GaP
functional: hybrid DFT (HSE06)
theoretical band gap: 2.3 eV
experiment: band gap 2.2 eV

RbScF4 (Pmmn), (0 0 1) surface plane
functional: r2SCAN+rVV10
ionization energy: 6.5 eV

CsPbLaF6 (Imm2)
functional: DD-RSH-CAM with spin-orbit coupling
theoretical band gap: 8.5 eV

Cu2Al2TeS3 (C2)
functional: DFT (r2SCAN)
formation energy: -0.8 eV/atom

Ag2CdSiSe2S2 (C2)
functional: G0W0 with spin-orbit coupling
theoretical band gap: 1.8 eV

ZrSeS (P3m1)
functional: r2SCAN+D4
net magnetic moment: 0.0 μB/atom

ThSiTe (I4/mmm)
functional: r2SCAN, from the optical spectrum
plasma energy of the free electrons: 3.11 eV

Ir4Si5 (P21/m)
functional: DFT (r2SCAN)
root-mean-square Fermi velocity: 7.10 10⁵ m/s
plasma frequency along a: 2.70 eV
plasma frequency along b: 5.06 eV
plasma frequency along c: 2.10 eV

Y4CdS2 (Cmcm)
functional: DFT (r2SCAN)
volume: 25 Å³/atom

rock-salt ZrN (Fm-3m)
functional: DFT (r2SCAN)
phonon-limited resistivity at 300 K along the best direction in r2SCAN, with any correction for spin-orbit coupling: 14.45 μΩ cm

Hg3BeS4 (I-42m)
functional: hybrid DFT (HSE06)
theoretical least direct gap: 1.39 eV
theoretical band gap with spin-orbit coupling: 1.38 eV
density: 6.87 g/cm³
energy above competing phases: 33 meV/atom

Mg2ZrO4 (C2/m)
functional: a fit to the RPA's screening (on r2SCAN's bands)
inverse range of the screening: 1.35 Å⁻¹

NaTbO2 (I41/amd)
functional: Boltzmann equation in r2SCAN
share of the lattice thermal conductivity that is tunnelling between modes at 300 K by the Boltzmann equation in r2SCAN: 4.99 %
ratio of the best direction's lattice thermal conductivity to the worst's at 300 K by the Boltzmann equation in r2SCAN: 1.24
lattice thermal conductivity in r2SCAN at 300 K in the worst direction: 6.02 W/(m K)
mean width of the phonons, as a share of their frequency, at 300 K by the Boltzmann equation in r2SCAN: 2.87 %
mean lattice thermal conductivity at 300 K by the Boltzmann equation in r2SCAN: 7.00 W/(m K)

Ta3GaSi (Pmc2_1), spin-orbit: if heavy
functional: the bands' velocities (r2SCAN, with PBEsol's spin-orbit correction)
plasma energy in r2SCAN, with any correction for spin-orbit coupling: 2.45 eV

Tb7Cu3Te12 (P31m), (10-10) surface plane
functional: DFT (r2SCAN)
surface energy: 0.5 J/m2

Ag2TeO3 (P21/c)
functional: Meep, on r2SCAN with the gap of HSE06
efficiency of a flat lens's zone at 365 nm: 84 %

palmierite-type Ba3V2O8
functional: r2SCAN+rVV10
density: 5.24 g/cm³
energy above competing phases: -151 meV/atom
cohesive energy: 6.21 eV/atom
experiment: density 5.14 g/cm³

SrAuIn3 (I4mm), (1 1 0) surface plane
functional: DFT (r2SCAN)
surface energy: 0.7 J/m2

In7AlAs8 (F-43m)
functional: G₀W₀@r2SCAN, with spin-orbit coupling where it matters, averaged at 300 K, over all directions
mean hole mass by G0W0: 0.484 mₑ

SrSnP (P4/nmm)
functional: DFT (r2SCAN)
shear modulus: 26 GPa
Young's modulus: 65 GPa

Mg3Si9B36C (R3m)
functional: DFT (r2SCAN)
bulk modulus: 168 GPa

Zr8Al (I4/mmm)
functional: phonons alone in r2SCAN, at 300 K
mean free path of electrons at 300 K in r2SCAN, with any correction for spin-orbit coupling: 1.8 nm
phonon-limited resistivity at 300 K in r2SCAN, with any correction for spin-orbit coupling: 96.50 μΩ cm

CuSbS3 (R-3)
functional: DD-r2SCANH with spin-orbit coupling
excess of the least direct gap over the band gap by DD-r2SCANH: 0.04 eV

ordered ZnTe0.5S0.5 (I-42d), temperature: 300, bands: hse06, carriers: electrons, doping: 19
functional: r2SCAN's bands fitted to HSE06's (with spin-orbit coupling)
band gap of the bands used, in HSE06 with spin-orbit coupling: 2.30 eV